Calculated properties

Crystal	Symmetry	Theory	Result
LaCu2InO4	P-3m1, #164	GGA-PBEsol	elastic constant C13 92.89 GPa; elastic constant C33 244.5 GPa; elastic constant C44 10.59 GPa; Poisson's ratio (Hill average) 0.404; longitudinal speed of sound in a polycrystal 4.967 km/s; transverse speed of sound in a polycrystal 1.995 km/s
Ru7Co	P-6m2, #187	GGA-PBEsol	elastic constant C13 176.9 GPa; elastic constant C33 649.4 GPa; elastic constant C44 181.4 GPa; largest spin moment on one atom 1.190 μB; Poisson's ratio (Hill average) 0.250; longitudinal speed of sound in a polycrystal 6.952 km/s
Mg2Zn4SSe5	P3m1, #156	GGA-PBEsol	elastic constant C13 37.71 GPa; elastic constant C33 111.5 GPa; elastic constant C44 16.06 GPa; Poisson's ratio (Hill average) 0.338
Fe6Co2N	I4/mmm, #139	GGA-PBEsol	elastic constant C13 179.8 GPa; elastic constant C33 347.4 GPa; elastic constant C44 118.2 GPa; largest spin moment on one atom 2.297 μB; Poisson's ratio (Hill average) 0.298; longitudinal speed of sound in a polycrystal 6.252 km/s